Calculated properties

GaAl2Sb3 (I-4m2) by r²SCAN → volume per atom 29.3 Å³ per atom
CdHgSeTe (Pm, no. 6), +0.8% axial strain in the [001] direction by GGA-PBEsol → volume per atom 31.4 Å³ per atom
In2GaPSb2 (P3m1, no. 156) by MACE-MPA-0 (machine-learned potential) → volume per atom 30.6 Å³ per atom
BaLaCu2Sn2 (P-3m1, no. 164) by GGA-PBEsol → volume per atom 26.1 Å³ per atom